DFT results

DFT (r2SCAN) gives cubic Ta6PdPt [Pm-3, cubic] an energy of formation of -0.31 eV/atom.
r²SCAN+SOC gives tetragonal MgLaGa2Al [I-4m2, tetragonal] (remark: doubtful: it includes the strain energy of another functional's geometry) an energy of formation of -0.56 eV/atom.
PBEsol+D3 predicts that triclinic In5SnSb2AsTe [P1, triclinic] (remark: doubtful: it includes the strain energy of another functional's geometry) has an energy of formation of -0.11 eV/atom.
revTPSS gives La3In3Sc2O12 [R3] (remark: doubtful: it includes the strain energy of another functional's geometry) an energy of formation of -2.71 eV/atom.
hybrid DFT (HSE06) predicts that orthorhombic YSc2N3 [Cmcm, orthorhombic] has an energy of formation of -1.86 eV/atom.
r²SCAN+D4 predicts that tetragonal Ba2Sr2P2O [I4/mmm, tetragonal] has an energy of formation of -1.81 eV/atom.
OFR2 predicts that hexagonal AlTiSiN [P6_3mc, hexagonal] (remark: doubtful: it includes the strain energy of another functional's geometry) has an energy of formation of -0.44 eV/atom.
DFT (r2SCAN) predicts that monoclinic Fe5CoPtNi5 [Cm, monoclinic] (remark: doubtful: it includes the strain energy of another functional's geometry) has an energy of formation of -0.10 eV/atom.
hybrid DFT (HSE06) predicts that monoclinic Sr8Te3SeH8 [C2/m, monoclinic] has an energy of formation of -1.15 eV/atom.
DFT (LDA) gives ZrAuCu [P-6m2] (remark: doubtful: it includes the strain energy of another functional's geometry) an energy of formation of -0.42 eV/atom.
DFT (r2SCAN) predicts that Ti6RhCu [I4/mmm] has an energy of formation of -0.26 eV/atom.
DFT (r2SCAN) predicts that Ba2SnBi2 [P4/mbm] has an energy of formation of -0.82 eV/atom.